At the r2SCAN+rVV10 level, a Zr5AlPb2(101) slab (I4/mcm) (12.3 Å film) shows a density of states within about 0.2 eV of the Fermi level of 0.955 states/eV per atom.
According to hybrid DFT (HSE06), a PdIn(100) slab (C2/m) (17.7 Å film) has a density of states within about 0.2 eV of the Fermi level of 0.370 states/eV per atom.